DFT results

[r2SCAN] Ir5Sc4Y (P4/mmm): mass density = 11.84 g/cm^3, mean nearest-neighbor separation = 2.795 angstrom
[r2SCAN] MoSTe (Imma): mass density = 6.840 g/cm^3, mean nearest-neighbor separation = 2.514 angstrom, a-axis length = 5.690 angstrom, b lattice parameter = 7.922 angstrom, unit cell dimension c = 5.506 angstrom, average Mo-site bond length (2 nearest neighbors) = 2.371 angstrom
[HSE06+D3] GeCl3 (R-3): mass density = 2.242 g/cm^3, mean nearest-neighbor separation = 2.122 angstrom, a-axis length = 6.496 angstrom, unit cell dimension c = 21.76 angstrom, mean first-shell distance ⟨R⟩ for the Cl site = 2.122 angstrom
[r2SCAN] lithium ruthenate (Immm): mass density = 5.199 g/cm^3, mean nearest-neighbor separation = 1.989 angstrom, a-axis length = 2.906 angstrom, b lattice parameter = 3.968 angstrom, unit cell dimension c = 9.027 angstrom, average Ru-site bond length (6 nearest neighbors) = 2.010 angstrom
[HSE06] ReCaF6 (R-3m): mass density = 5.455 g/cm^3, mean nearest-neighbor separation = 2.027 angstrom, a-axis length = 7.071 angstrom, unit cell dimension c = 7.177 angstrom, average Ca-site bond length (12 nearest neighbors) = 2.683 angstrom
[r2SCAN] MoHf4 (R-3m): mass density = 13.07 g/cm^3, mean nearest-neighbor separation = 2.764 angstrom, a-axis length = 4.906 angstrom, unit cell dimension c = 14.81 angstrom, mean first-shell distance ⟨R⟩ for the Hf site = 3.121 angstrom
[PBEsol] Ti3Rh2Cu2Al (Pmm2): mass density = 7.349 g/cm^3, mean nearest-neighbor separation = 2.495 angstrom, a-axis length = 4.280 angstrom, b lattice parameter = 4.361 angstrom, unit cell dimension c = 6.094 angstrom, average Rh-site bond length (14 nearest neighbors) = 2.805 angstrom
[r2SCAN] LaZrNO2 (Pmma): mass density = 6.349 g/cm^3, mean nearest-neighbor separation = 2.157 angstrom, a-axis length = 5.995 angstrom, b lattice parameter = 3.989 angstrom, unit cell dimension c = 6.041 angstrom, average Zr-site bond length (6 nearest neighbors) = 2.106 angstrom
[r2SCAN] Ga3Ti5 (Cmmm): mass density = 5.870 g/cm^3, mean nearest-neighbor separation = 2.687 angstrom, a-axis length = 6.202 angstrom, b lattice parameter = 9.097 angstrom, unit cell dimension c = 4.497 angstrom, average Ga-site bond length (12 nearest neighbors) = 2.869 angstrom
[r2SCAN] CoCrH6 (R-3): mass density = 3.796 g/cm^3, mean nearest-neighbor separation = 1.555 angstrom, a-axis length = 4.073 angstrom, unit cell dimension c = 10.68 angstrom, average H-site bond length (2 nearest neighbors) = 1.643 angstrom
[PBEsol] Ir2Co2PdAl5 (C2/m): mass density = 9.606 g/cm^3, mean nearest-neighbor separation = 2.511 angstrom, a-axis length = 12.47 angstrom, b lattice parameter = 4.178 angstrom, unit cell dimension c = 5.127 angstrom, conventional unit cell angle β = 105.8 deg
[r2SCAN] simple hexagonal elemental silicon, initial space group Cmcm: mass density = 3.120 g/cm^3, mean nearest-neighbor separation = 2.467 angstrom, a-axis length = 2.645 angstrom, unit cell dimension c = 2.467 angstrom, shortest interatomic distance involving Si = 2.467 angstrom; vs lab value: Si (phase not stated): density 2.33 g/cm³ (p+ diffused layer)
[r2SCAN] Al4Ga2As5P (P3m1): mass density = 4.029 g/cm^3, mean nearest-neighbor separation = 2.431 angstrom, a-axis length = 3.977 angstrom, unit cell dimension c = 19.65 angstrom, average As-site bond length (4 nearest neighbors) = 2.451 angstrom
[HSE06] CdHgMg2Se4 (P31m): mass density = 5.063 g/cm^3, mean nearest-neighbor separation = 2.604 angstrom, a-axis length = 7.435 angstrom, unit cell dimension c = 13.93 angstrom
[r2SCAN] La2SSe2 (C2/m): mass density = 4.615 g/cm^3, mean nearest-neighbor separation = 2.927 angstrom, a-axis length = 7.460 angstrom, b lattice parameter = 13.04 angstrom, unit cell dimension c = 7.246 angstrom, conventional unit cell angle β = 107.2 deg
[r2SCAN] InNi2Cu2Zr (P-4m2): mass density = 8.911 g/cm^3, mean nearest-neighbor separation = 2.576 angstrom, a-axis length = 4.918 angstrom, unit cell dimension c = 6.942 angstrom, average Zr-site bond length (16 nearest neighbors) = 2.914 angstrom
[PBEsol] MoZnF6 (R-3): mass density = 4.288 g/cm^3, mean nearest-neighbor separation = 1.963 angstrom, a-axis length = 5.149 angstrom, unit cell dimension c = 13.93 angstrom, average Zn-site bond length (6 nearest neighbors) = 2.022 angstrom
[rev-vdW-DF2] HfTi3MoTe10 (P3m1): mass density = 7.045 g/cm^3, mean nearest-neighbor separation = 2.785 angstrom, a-axis length = 3.750 angstrom, unit cell dimension c = 32.79 angstrom, average Te-site bond length (3 nearest neighbors) = 2.785 angstrom
[r2SCAN] B8N3As4Sb (P3m1): mass density = 4.998 g/cm^3, mean nearest-neighbor separation = 1.825 angstrom, a-axis length = 3.173 angstrom, unit cell dimension c = 20.95 angstrom
[PBEsol] Ag4SeS (R-3m): mass density = 7.898 g/cm^3, mean nearest-neighbor separation = 2.623 angstrom, a-axis length = 4.293 angstrom, unit cell dimension c = 42.87 angstrom, mean first-shell distance ⟨R⟩ for the Ag site = 2.758 angstrom; vs lab value: Ag4SeS (aguilarite, P21/c): density 7.6 g/cm³
[r2SCAN] Zn5Ag (F-43m): mass density = 8.151 g/cm^3, mean nearest-neighbor separation = 2.646 angstrom, a-axis length = 7.076 angstrom, shortest interatomic distance involving Ag = 2.934 angstrom
[r2SCAN+rVV10] BF2 (Fm-3m): mass density = 2.989 g/cm^3, mean nearest-neighbor separation = 2.065 angstrom, shortest interatomic distance involving B = 2.065 angstrom; vs lab value: BF2 (monoclinic, P21/c): density 1.92 g/cm³ (calculated from unit cell)
[r2SCAN] TiNbO4 (I-4m2): mass density = 4.571 g/cm^3, mean nearest-neighbor separation = 1.997 angstrom, a-axis length = 3.906 angstrom, unit cell dimension c = 9.752 angstrom, average Nb-site bond length (6 nearest neighbors) = 1.999 angstrom
[r2SCAN] Al3Cu3PtCo (P4mm): mass density = 8.671 g/cm^3, mean nearest-neighbor separation = 2.509 angstrom, a-axis length = 2.943 angstrom, unit cell dimension c = 11.62 angstrom, mean first-shell distance ⟨R⟩ for the Cu site = 2.701 angstrom
[r2SCAN] In3TeSeS2 (P-1), P-1 ordered phase, 60% dissimilar pairs: mass density = 5.733 g/cm^3, mean nearest-neighbor separation = 2.710 angstrom, a-axis length = 6.835 angstrom, b lattice parameter = 7.904 angstrom, unit cell dimension c = 7.999 angstrom
[r2SCAN] GaMoZr4 (P4/mcc): mass density = 7.104 g/cm^3, mean nearest-neighbor separation = 2.816 angstrom, a-axis length = 6.799 angstrom, unit cell dimension c = 5.365 angstrom, average Zr-site bond length (15 nearest neighbors) = 3.285 angstrom
[r2SCAN+rVV10] PtHfS4 (P2/m): mass density = 6.742 g/cm^3, mean nearest-neighbor separation = 2.440 angstrom, a-axis length = 5.799 angstrom, b lattice parameter = 3.593 angstrom, unit cell dimension c = 5.935 angstrom, conventional unit cell angle β = 91.69 deg
[r2SCAN] NbMoSi2C4 (P3m1), P3m1 order with 30% unlike pairs: mass density = 5.105 g/cm^3, mean nearest-neighbor separation = 1.939 angstrom, a-axis length = 3.157 angstrom, unit cell dimension c = 22.10 angstrom
[r2SCAN] W2B3 (Cmcm): mass density = 14.17 g/cm^3, mean nearest-neighbor separation = 2.007 angstrom, a-axis length = 3.217 angstrom, b lattice parameter = 19.02 angstrom, unit cell dimension c = 3.067 angstrom, mean first-shell distance ⟨R⟩ for the W site = 2.373 angstrom
[r2SCAN+rVV10] SnTa2TiSe8 (P2/m): mass density = 6.815 g/cm^3, mean nearest-neighbor separation = 2.588 angstrom, a-axis length = 8.860 angstrom, b lattice parameter = 3.591 angstrom, unit cell dimension c = 8.891 angstrom, conventional unit cell angle β = 91.86 deg
[PBEsol] MnAgS2 (R3m): mass density = 5.862 g/cm^3, mean nearest-neighbor separation = 2.318 angstrom, a-axis length = 3.284 angstrom, unit cell dimension c = 20.65 angstrom, mean first-shell distance ⟨R⟩ for the S site = 2.422 angstrom
[r2SCAN] K2CrCl2Br2 (I4/mmm): mass density = 2.995 g/cm^3, mean nearest-neighbor separation = 2.759 angstrom, a-axis length = 4.957 angstrom, unit cell dimension c = 16.29 angstrom, average Cr-site bond length (6 nearest neighbors) = 2.530 angstrom